DFT results

formula, space group, system, functional, work function [eV]
GeSb₄Te₄(10-10) slab, #164, "terminated by a half-occupied layer of GeTe₂, with Sb₂Te beneath", r²SCAN+rVV10, 4.55